Simulation summary

Formula  Theory  Remark  Result
a-Hf₂₉.₉Ba₅.₂Al₁.₈O₅₃.₆N₉.₅  r2SCAN+rVV10  a learned potential made the glass  density (d) 8.574 g/cm3; elastic modulus 121 GPa; avg. CN of cations 6.20; mean bond length ⟨d⟩ 2.225 Å; formation energy E_f -3.33 eV per atom
amorphous Co₄Hf alloy  r²SCAN  a learned potential made the glass  density (d) 10.74 g/cm3; mean bond length ⟨d⟩ 2.632 Å; formation energy E_f -0.0582 eV per atom